* pseudomorphic Rh film on the bare cubic TaN(100) surface: rev-vdW-DF2 (remark: the same calculation in r2SCAN+rVV10 missed its lab check on wetting; depends on the slab's thickness, as the crystal is unstable; includes a change of the substrate itself; a soft, vacancy-free slab, unlike the real crystal) energy cost per atom of growing monolayer 2 from strain-free bulk metal 0.69 eV